We ran HSE on fluorine substituting for tellurium in Cu₂MgSnTe₄ (copper magnesium tin telluride) (I4̄, no. 82) (remark: further charges may be stable) and found that its transition level (+/-) above Ev is 0.32 eV and its transition level (+/-) below Ec is 0.40 eV.
When 197Au Mössbauer spectroscopy of intermetallic Sr₂Pd₁₅Au₂ (R3̄m, no. 166) is calculated with r²SCAN, the gold quadrupole splitting Δ is 0.91 mm/s, the EFG tensor eigenvalue Vzz for Au is 8.54 ×10²¹ V/m² and the EFG asymmetry (Au) is 0.00.
When CsAgCu₂Br₆ (cesium silver copper bromide) (P1̄, no. 2) is calculated with r2SCAN+rVV10, the volume is 30.2 Å³/atom.
We ran r²SCAN on CaEuAu₂Ge₂ (calcium europium gold germanide) (Imm2, no. 44) and found that its EFG tensor eigenvalue Vzz for Au is 41.4 ×10²¹ V/m², its EFG asymmetry (Au) is 0.07, its absolute value of eQV_zz/h at the gold nucleus is 547 MHz and its highest pure quadrupole resonance frequency of gold is 274 MHz.
When Pb3Zn3(TeO6)(PO4)2 (P321) is calculated with r²SCAN, the root-mean-square displacement of Pb along one axis at 298 K is 0.110 Å, the root-mean-square displacement of Zn along one axis at 298 K is 0.090 Å, the root-mean-square displacement of P along one axis at 298 K is 0.083 Å, the root-mean-square displacement of Te along one axis at 298 K is 0.074 Å and the root-mean-square displacement of O along one axis at 298 K is 0.117 Å.
When intermetallic Sc₃Pt₃Zn₂ (P6₃/mcm, no. 193) is calculated with r²SCAN, the EFG tensor eigenvalue Vzz for Pt is -5.21 ×10²¹ V/m² and the EFG asymmetry (Pt) is 0.45.
We ran r2SCAN with spin–orbit coupling on intermetallic Mg₂HfFeRh₄ (P4/mmm, no. 123) and found that its hafnium orbital moment m_orb for S ∥ c is -0.009 Bohr magnetons, its iron orbital moment m_orb for S ∥ c is 0.057 Bohr magnetons, its rhodium orbital moment m_orb for S ∥ c is 0.022 Bohr magnetons, its orbital magnetic moment of hafnium with spins along the a axis is -0.009 Bohr magnetons, its orbital magnetic moment of iron with spins along the a axis is 0.061 Bohr magnetons and its orbital magnetic moment of rhodium with spins along the a axis is 0.022 Bohr magnetons.
When intermetallic Mg₂Ir₂Zn₃ (C2/m, no. 12) is calculated with r²SCAN, the absolute value of eQV_zz/h at the iridium nucleus is 383 MHz and the highest pure quadrupole resonance frequency of iridium is 217 MHz.
We ran r²SCAN on YCuAuSi₂ (yttrium copper gold silicide) (I4̄m2, no. 119) and found that its EFG tensor eigenvalue Vzz for Au is -10.8 ×10²¹ V/m², its EFG asymmetry (Au) is 0.00, its absolute value of eQV_zz/h at the gold nucleus is 142 MHz, its highest pure quadrupole resonance frequency of gold is 71.1 MHz, its EFG tensor eigenvalue Vzz for Si is -0.86 ×10²¹ V/m² and its EFG asymmetry (Si) is 0.42.
When a neutral vacant tin site in intermetallic CaCuSn (Imm2, no. 44) (4d site (0, 0.1, 0.71), under Sn-rich conditions) is calculated with r²SCAN (remark: ends as Cu on Sn's site beside a vacancy of Cu), the net magnetic moment change Δμ is 0.0 Bohr magnetons.
When Ca₃Ni₆PtB₂ (calcium nickel platinum boride) (R3̄m, no. 166) is calculated with r²SCAN, the EFG tensor eigenvalue Vzz for Pt is -34.8 ×10²¹ V/m² and the EFG asymmetry (Pt) is 0.00.
We ran r2SCAN with HSE06 band edges on V on Y's site in YVO4 (Cmcm) (in the growth that favours it most) and found that its ΔEf(q = +2) with the Fermi energy at the VBM is -3.78 eV, its ΔEf(q = +1) with the Fermi energy at the VBM is -2.03 eV, its ΔEf(q = 0) with the Fermi energy at the VBM is 0.71 eV and its ΔEf(q = -1) with the Fermi energy at the VBM is 4.54 eV.
We ran r²SCAN on C15 NpIr₂ and found that its EFG tensor eigenvalue Vzz for Ir is -25.7 ×10²¹ V/m², its EFG asymmetry (Ir) is 0.00, its absolute value of eQV_zz/h at the iridium nucleus is 507 MHz and its highest pure quadrupole resonance frequency of iridium is 253 MHz.
We ran r²SCAN on intermetallic Ti₃WIr₂ (P4/mmm, no. 123) and found that its EFG tensor eigenvalue Vzz for Ir is -19.3 ×10²¹ V/m², its EFG asymmetry (Ir) is 0.00, its absolute value of eQV_zz/h at the iridium nucleus is 380 MHz and its highest pure quadrupole resonance frequency of iridium is 190 MHz.
We ran r²SCAN on intermetallic Ni₂Pd₅Au₂ (P1̄, no. 2) and found that its EFG asymmetry (Ni) is 0.72, its EFG tensor eigenvalue Vzz for Au is 4.21 ×10²¹ V/m² and its EFG asymmetry (Au) is 0.76.
We ran r2SCAN+rVV10 on La7ReCl12 (R-3) and found that its DOS effective mass md* of the conduction band is 6.8 m0, its effective density of states at the conduction band edge at room temperature is 4.4e+20 cm⁻³, its gap to the next-higher conduction band in the same spin channel is 0.04 eV, its mh* is 3.8 m0, its DOS effective mass m*_DOS (holes) is 5.1 m0 and its NV (300 K) is 2.9e+20 cm⁻³.